Compound & Symmetry & Case & Theory & Mean electron mass [electron masses] \\
\hline
TeOI2 & Pmmn & - & AK13 & 0.83 \\
Mg2AgAlTe4 & I-42m & -1% equibiaxial strain in (100) & vdW-DF-cx & 0.15 \\
SrMg3SnN4 & Cm & - & r²SCAN & 0.21 \\
TlNbOBr4 & C2 & +0.8% biaxial strain in the (010) plane & LDA & 0.76 \\